Calculated properties

gas-phase dissociation BMe2(NiPr2)⁺ → BMe(NiPr2) + CH3⁺ by ωB97M-V//ωB97X-D3(BJ) (remark: not checked against measurements) => dissociation energy at 0 K 6.16 eV
gas-phase release of a singly charged hydrogen cation from SbH2(NiPr2)⁺ to form SbH(NiPr2) by ωB97M-V//ωB97X-D3(BJ) (remark: not checked against measurements; the ion is at best metastable) => dissociation energy at 0 K 8.84 eV